Sc4GeS2 (#63) was studied in r²SCAN, where its E_surf for the lowest-energy termination of the most easily formed face equals 0.91 J/m2 and its work function of the most stable termination of the lowest-energy surface equals 3.46 eV.
Mn7Si2B6 (#65) was studied in r²SCAN, where its E_surf for the lowest-energy termination of the most easily formed face equals 2.14 J/m2 and its work function of the most stable termination of the lowest-energy surface equals 4.77 eV.
potassium hafnium nitride (KHf3N4) (#166) was studied in r2SCAN+rVV10, where its E_surf for the lowest-energy termination of the most easily formed face equals 1.34 J/m2 and its work function of the most stable termination of the lowest-energy surface equals 3.54 eV.
BaSc2OTe2 (#123) was studied in r²SCAN, where its E_surf for the lowest-energy termination of the most easily formed face equals 0.47 J/m2 and its work function of the most stable termination of the lowest-energy surface equals 2.39 eV.
LuHfN2 (R-3m) was studied in r²SCAN, where its E_surf for the lowest-energy termination of the most easily formed face equals 1.55 J/m2 and its work function of the most stable termination of the lowest-energy surface equals 1.73 eV.
Within r²SCAN, lanthanum hafnium nitride (La2HfN3) (#12) is found to have an E_surf for the lowest-energy termination of the most easily formed face of 0.79 J/m2 and a work function of the most stable termination of the lowest-energy surface of 1.60 eV.
CsLa4Al2Si8 (P-3m1) was studied in r²SCAN, where its E_surf for the lowest-energy termination of the most easily formed face equals 0.31 J/m2 and its work function of the most stable termination of the lowest-energy surface equals 2.30 eV.
Within r²SCAN, SrZr4Tc3Bi intermetallic (#129) is found to have an E_surf for the lowest-energy termination of the most easily formed face of 0.36 J/m2 and a work function of the most stable termination of the lowest-energy surface of 2.22 eV.
Within r²SCAN, V8MnAl intermetallic (#83) (element: Al) is found to have an E_surf for the lowest-energy termination of the most easily formed face of 2.42 J/m2.
Within r²SCAN, Ca2Hf3C3O2 (#139) is found to have an E_surf for the lowest-energy termination of the most easily formed face of 0.56 J/m2.
Y2ON (#141) was studied in r2SCAN+rVV10, where its E_surf for the lowest-energy termination of the most easily formed face equals 1.40 J/m2 and its work function of the most stable termination of the lowest-energy surface equals 2.93 eV.
Within r²SCAN, Ti2AlB6 (P6/mmm) (element: Al) is found to have an E_surf for the lowest-energy termination of the most easily formed face of 1.32 J/m2, a work function of the most stable termination of the lowest-energy surface of 4.54 eV and a top-view Al coverage of the most stable facet of 98 %.